Formula  Space group  Case  experiment  Theory  Lattice parameter along the a axis [Å]  Lattice parameter c [Å]  Mass density [g/cm3]  Mean nearest-neighbour (NN) spacing [Å]  Smallest first-neighbour distance of niobium [Å]  Maximum distance from Nb to its first-shell neighbors [Å]
delta′-NbN  P63/mmc  ε_biax = -1% in the (0001) plane  unstrained NbN (hexagonal): density 8.4 g/cm³; unstrained NbN (δ', P63/mmc): a = 2.97, c = 5.55 Å  GGA-PBEsol  2.929  5.537  8.630  2.186  2.186  2.186